Simulation summary

According to r2SCAN meta-GGA, a sheet of Ti2MoReSeS7 has a density of states N(E) averaged over approximately E_F ± 0.2 eV of 0.184 states/eV per atom.

According to WC, titanium monosilicide (space group Cmmm) (+1.2% biaxial strain in the (100) plane) has a density of states N(E) averaged over approximately E_F ± 0.2 eV of 0.571 states/eV per atom.

According to DFT-LDA, Co3NiAl4 (space group R3) (-0.5% uniaxial strain along [11-20]) has a density of states N(E) averaged over approximately E_F ± 0.2 eV of 0.777 states/eV per atom.

According to PBE+D3(BJ), SbAs7 (space group Pm) (+0.5% biaxial strain in the (100) plane) (remark: doubtful) has a density of states N(E) averaged over approximately E_F ± 0.2 eV of 0.099 states/eV per atom.

At the optB86b-vdW level, Pt2Ge (space group P63/mmc) (at 3 GPa) shows a density of states N(E) averaged over approximately E_F ± 0.2 eV of 0.560 states/eV per atom.

At the r2SCAN meta-GGA level, TaNbC2 (space group P-3m1) (on the lattice of TaMoC2) shows a density of states N(E) averaged over approximately E_F ± 0.2 eV of 0.580 states/eV per atom and an average electron speed at the Fermi level of 3.957 10⁵ m/s.

At the DFT (PBE) level, Ni3RhAl4 (space group Im-3m) shows a density of states N(E) averaged over approximately E_F ± 0.2 eV of 0.551 states/eV per atom, a Hill-averaged shear modulus G_H of 57.78 GPa, an E_Hill of 155.4 GPa, a single-crystal elastic constant C11 of 192.3 GPa, a single-crystal elastic constant C12 of 153.6 GPa and a single-crystal elastic constant C44 of 115.4 GPa.

At the rev-vdW-DF2 level, PbCdTe2 (space group P-6m2) shows a density of states N(E) averaged over approximately E_F ± 0.2 eV of 0.377 states/eV per atom.

At the DFT (PBE) level, WNbS3Se (space group P3m1) (on the lattice of WVS3Se) shows a density of states N(E) averaged over approximately E_F ± 0.2 eV of 0.479 states/eV per atom.

At the LDA (VWN) level, NbWS2Se2 (space group P-6m2) (+2% biaxial strain in the (0001) plane) shows a density of states N(E) averaged over approximately E_F ± 0.2 eV of 0.508 states/eV per atom.

At the DFT (PBE) level, Ta4Ge3 (space group R3m) shows a density of states N(E) averaged over approximately E_F ± 0.2 eV of 0.813 states/eV per atom.

According to DFT-LDA, ScTe2Sb3Se (space group R3m) (-3% biaxial strain in the (10-10) plane) (remark: doubtful) has a density of states N(E) averaged over approximately E_F ± 0.2 eV of 0.216 states/eV per atom.

At the DFT-LDA level, Sr2CuO4 (space group I4/mmm) (-1.5% uniaxial strain along [001]) (remark: doubtful) shows a density of states N(E) averaged over approximately E_F ± 0.2 eV of 0.429 states/eV per atom.

According to DFT (PBE), Mn3Co3Ga2 (space group R-3m) (+2.4% biaxial strain in the (0001) plane, other dimensions held) (remark: doubtful) has a density of states N(E) averaged over approximately E_F ± 0.2 eV of 0.632 states/eV per atom, a spin polarization near the Fermi level of 9.69 %, a maximum spin magnetic moment on a single atom of 3.217 μ_B, a strain energy E_s of 15.27 meV per atom and an avg. in-plane stress (+ = tension) of 7.973 GPa.

At the DFT (PBEsol) level, Si4CGe3 (space group Amm2) (-1% uniaxial strain along [010]) shows a density of states N(E) averaged over approximately E_F ± 0.2 eV of 0.122 states/eV per atom, a strain energy E_s of 0.865 meV per atom and a uniaxial stress (tension positive) of -1.573 GPa.

According to DFT (PBEsol), delta-Pd2Al3 (space group P-3m1) has a density of states N(E) averaged over approximately E_F ± 0.2 eV of 0.236 states/eV per atom.

At the r2SCAN meta-GGA level, LuCdGe (space group P63mc) shows a density of states N(E) averaged over approximately E_F ± 0.2 eV of 0.354 states/eV per atom.

At the r2SCAN meta-GGA level, Pd2GeSi (space group P4mm) (+2.25% shear strain between [110] and [001]) shows a density of states N(E) averaged over approximately E_F ± 0.2 eV of 0.227 states/eV per atom, an average electron speed at the Fermi level of 7.832 10⁵ m/s, a strain energy E_s of 1.702 meV per atom and a τ_shear of 1.587 GPa.

At the DFT (PBE) level, cubic lanthanum cobaltate (at 1.5 GPa) shows a density of states N(E) averaged over approximately E_F ± 0.2 eV of 0.767 states/eV per atom, a spin polarization near the Fermi level of -77.15 % and a maximum spin magnetic moment on a single atom of 1.169 μ_B.

At the LAK level, AgS (space group C2/c) (-2.4% biaxial strain in the (001) plane) shows a density of states N(E) averaged over approximately E_F ± 0.2 eV of 0.363 states/eV per atom and an average electron speed at the Fermi level of 5.724 10⁵ m/s.

At the DFT (PBE) level, nickelous oxide (space group F-43m) (on the lattice of ZnO) shows a density of states N(E) averaged over approximately E_F ± 0.2 eV of 0.829 states/eV per atom, an average electron speed at the Fermi level of 2.161 10⁵ m/s, a spin polarization near the Fermi level of -79.38 % and a maximum spin magnetic moment on a single atom of 1.543 μ_B. Experiment gives unstrained NiO (Fm-3m) an ordered moment of 1.81 μB (single crystal, for Ni, form factor extrapolated to Q = 0, neutron diffraction).

According to DFT (PBEsol), zincblende tantalum(IV) carbide has a density of states N(E) averaged over approximately E_F ± 0.2 eV of 0.358 states/eV per atom, an average electron speed at the Fermi level of 6.965 10⁵ m/s, a Hill-averaged shear modulus G_H of 83.88 GPa, an E_Hill of 225.2 GPa and an energy relative to the rock-salt phase of 620.7 meV per atom. When TaC (Fm-3m) is measured, the shear modulus is 221 GPa and the Young's modulus is 560 GPa.

At the DFT (PBEsol) level, RuNbO4 (space group Cmmm) (+2.4% biaxial strain in the (100) plane) shows a density of states N(E) averaged over approximately E_F ± 0.2 eV of 0.713 states/eV per atom, a spin polarization near the Fermi level of -35.66 % and a maximum spin magnetic moment on a single atom of 0.539 μ_B.

According to DFT (PBE), fcc titanium has a density of states N(E) averaged over approximately E_F ± 0.2 eV of 1.636 states/eV per atom, an average electron speed at the Fermi level of 3.565 10⁵ m/s, a Hill-averaged shear modulus G_H of 34.77 GPa, an E_Hill of 94.39 GPa, a single-crystal elastic constant C11 of 132.2 GPa and a single-crystal elastic constant C12 of 99.37 GPa. In the lab, Ti (P63/mmc) shows a Young's modulus of 120 GPa (typical value). In the lab, Ti (α (hcp), P63/mmc) shows a shear modulus of 44 GPa (293 K).

At the DFT (PBEsol) level, FeCoPdNi (space group Pmmm) (+3.6% shear strain between [001] and [100]) shows a density of states N(E) averaged over approximately E_F ± 0.2 eV of 0.730 states/eV per atom, a spin polarization near the Fermi level of -61.34 %, a maximum spin magnetic moment on a single atom of 2.847 μ_B, a strain energy E_s of 6.420 meV per atom and a τ_shear of 4.926 GPa.

At the LDA (VWN) level, Ti2S3Se (space group P3m1) (-2.4% biaxial strain in the (0001) plane) shows a density of states N(E) averaged over approximately E_F ± 0.2 eV of 0.305 states/eV per atom.

According to r2SCAN meta-GGA, EuAl2Si2 (space group P-3m1) (+1.5% uniaxial strain along [0001]) (remark: doubtful) has a density of states N(E) averaged over approximately E_F ± 0.2 eV of 0.509 states/eV per atom and a spin polarization near the Fermi level of 78.21 %.

At the r2SCAN meta-GGA level, vanadium(V) sulfide (space group I4/mmm) shows a density of states N(E) averaged over approximately E_F ± 0.2 eV of 0.620 states/eV per atom.

According to BLYP, NbTi (space group Pm-3m) has a density of states N(E) averaged over approximately E_F ± 0.2 eV of 2.172 states/eV per atom, an average electron speed at the Fermi level of 3.592 10⁵ m/s, a single-crystal elastic constant C11 of 148.6 GPa, a single-crystal elastic constant C12 of 118.3 GPa and a single-crystal elastic constant C44 of -0.96 GPa.

According to DFT (PBEsol), ReRu (space group Pm-3m) has a density of states N(E) averaged over approximately E_F ± 0.2 eV of 1.755 states/eV per atom, an average electron speed at the Fermi level of 3.914 10⁵ m/s, a spin polarization near the Fermi level of 6.18 %, a maximum spin magnetic moment on a single atom of 0.236 μ_B and a relative energy E_rel (reference: P3m1 structure) of 644.0 meV per atom.

According to DFT (PBE), FeRu (space group Pm-3m) has a density of states N(E) averaged over approximately E_F ± 0.2 eV of 1.273 states/eV per atom, an average electron speed at the Fermi level of 4.045 10⁵ m/s, a spin polarization near the Fermi level of -19.35 % and a maximum spin magnetic moment on a single atom of 2.436 μ_B.

At the vdW-DF-cx level, monostrontium ruthenate (space group I4/mcm) (+2.4% biaxial strain in the (001) plane) shows a density of states N(E) averaged over approximately E_F ± 0.2 eV of 0.739 states/eV per atom, a spin polarization near the Fermi level of -17.80 % and a maximum spin magnetic moment on a single atom of 0.864 μ_B. When unstrained SrRuO3 (perovskite, Pnma) is measured, the ordered moment is 1.4 μB (for Ru, neutron diffraction).